* ScAl3N4 in Amm2, orthorhombic: HSE calculated minimum direct energy gap 4.38 eV, density 3.32 g/cm³, energy relative to competing phases 203 meV/atom